Compound & Space group & expt. & Method & Remark & Result \\
\hline
BaAl2As2 & P21/c & - & r2SCAN+rVV10 & - & ⟨V$_{Bader}$⟩(Ba) 27.9 Å3; ⟨V$_{Bader}$⟩(Al) 12.7 Å3; ⟨V$_{Bader}$⟩(As) 37.8 Å3 \\
SrCuSn$_2$ & Cmcm & - & r2SCAN & - & elastic modulus c$_{44}$ 40.3 GPa; elastic modulus c$_{55}$ 33.7 GPa; elastic modulus c$_{66}$ 25.6 GPa \\
Ti$_5$Ga$_2$C$_3$ & R$\bar{3}$m & - & r2SCAN & - & ⟨V$_{Bader}$⟩(Ti) 9.3 Å3; ⟨V$_{Bader}$⟩(Ga) 22.1 Å3; ⟨V$_{Bader}$⟩(C) 12.9 Å3 \\
K2GeTeS2 & C2/m & - & HSE06 & - & calculated direct gap E$_g$^dir 2.43 eV; calculated E$_g$^SOC 2.12 eV; calculated minimum direct band gap with spin-orbit coupling 2.29 eV \\
Fe2Pd3Pt3 & Pmmm & - & r2SCAN & - & partial DOS of Fe 3d states at E$_F$ per eV and Fe atom 0.55; partial DOS of Pd 4d states at E$_F$ per eV and Pd atom 0.53; partial DOS of Pt 5d states at E$_F$ per eV and Pt atom 0.54 \\
silver thioarsenite & R3c & - & r2SCAN & - & S 3p-band center vs. VBM (occupied states) -3.72 eV \\
Rb$_3$AcSb$_2$O$_6$ & P$\bar{3}$m1 & - & r2SCAN & - & electron effective mass 0.99 m0 \\
lanthanum hexaboride & Pm$\bar{3}$m & - & r2SCAN & - & lanthanum electric field gradient (V$_{zz}$) 0.00 ×10²¹ V/m²; boron electric field gradient (V$_{zz}$) -1.00 ×10²¹ V/m²; asymmetry parameter of the electric field gradient at B 0.00; magnitude of C$_Q$(B) 0.985 MHz; B NQR frequency ν$_{NQR}$ (highest line) 0.493 MHz \\
Mg2CoWO6 & P21/c & - & r2SCAN+U & - & bulk modulus 157 GPa \\
Na2BePH & P21/m & - & r2SCAN & - & 3p-projected electron count per P site in the occupied bands 4.2; P 3p-band center vs. VBM (occupied states) -1.22 eV; 1s-projected electron count per H site in the occupied bands 1.2; H 1s-band center vs. VBM (occupied states) -4.05 eV \\
LaPtAg$_2$ & Cmcm & - & r2SCAN & - & plasma energy 3.78 eV; RMS Fermi velocity 5.63 ×10⁵ m/s; bulk resistivity × electron mean free path 20.7 ×10⁻¹⁶ Ω m²; lowest Drude plasma frequency 2.27 eV; maximum Drude plasma frequency 4.71 eV; ρ$_{0λ}$ along the best axis 14.6 ×10⁻¹⁶ Ω m² \\
Cs$_4$Ca$_3$PuCl$_{12}$ & Im$\bar{3}$m & - & r2SCAN+rVV10 & - & net magnetization 0.30 Bohr magnetons per atom \\
YAg4 & I4/m & - & r2SCAN & - & partial DOS of Y 4d states at E$_F$ per eV and Y atom 0.88; partial DOS of Ag 4d states at E$_F$ per eV and Ag atom 0.032 \\
ScOI & C2/m & - & r2SCAN+SOC & - & valence-band spin splitting Δ$_v$ 0.00 meV; coefficient α of the SOC-induced valence-band spin splitting 0.00 eV Å; spin splitting Δ$_{CB}$ 0.00 meV; spin-splitting coefficient α$_{CB}$ 0.00 eV Å \\
K$_3$NdV$_2$O$_8$ & P2$_1$/m & - & r2SCAN & elastically unstable & theoretical density 3.69 g/cm³ \\
Gd$_3$CI$_3$ & P2$_1$/m & - & r2SCAN+rVV10 & - & paramagnetic Curie temperature θ$_p$ -71 K \\
Na$_2$SrWF$_8$ & Pmmm & - & r2SCAN+U & - & net magnetization 0.17 Bohr magnetons per atom \\
ThBe13 & Fm-3c & - & r2SCAN & - & small-sphere absorption in water over the 400–700 nm range 12 μm²/μm³; small-sphere absorption in water over the 700–1350 nm range 7.0 μm²/μm³ \\
germanium monosulfide & P6$_3$mc & GeS (alpha-SnS type, Pnma): bulk modulus = 40.7 GPa; GeS (amorphous): density = 3.31 g/cm³ (red-brown form, specific gravity) & r2SCAN+rVV10 & - & shear modulus 15.7 GPa; Young's modulus 39.3 GPa; negative ratio of transverse to axial strain 0.25; theoretical density 3.70 g/cm³; hydrostatic bulk modulus 17.4 GPa; universal anisotropy 3.8 \\
Ca2Ni17 & R-3m & - & r2SCAN & - & net magnetization 0.54 Bohr magnetons per atom \\
Ni$_3$InSnSe$_2$ & R$\bar{3}$m & - & r2SCAN & - & ⟨V$_{Bader}$⟩(Ni) 12.6 Å3; ⟨V$_{Bader}$⟩(In) 18.9 Å3; ⟨V$_{Bader}$⟩(Sn) 20.0 Å3; ⟨V$_{Bader}$⟩(Se) 21.5 Å3 \\
NpIr$_2$P$_2$ & P4/nmm & - & r2SCAN & - & DOS at E$_F$ with SOC 0.38 per eV per atom \\
Sr$_2$Zn$_{15}$Al$_2$ & R$\bar{3}$m & - & r2SCAN & - & small-sphere absorption in water over the 400–700 nm range 7.8 μm²/μm³; small-sphere absorption in water over the 700–1350 nm range 3.1 μm²/μm³ \\
CrTi3Se8 & R-3m & - & r2SCAN+rVV10 & - & g(E$_F$) 0.32 per eV per atom \\